- P2 on Rh(211): rev-vdW-DF2 (remark: a pose with a barely broken bond is lower; some starts fell apart, so it may be short-lived) closest P(ads)–Rh(surf) contact 2.26 Å, P–P bond length in the adsorbate 2.36 Å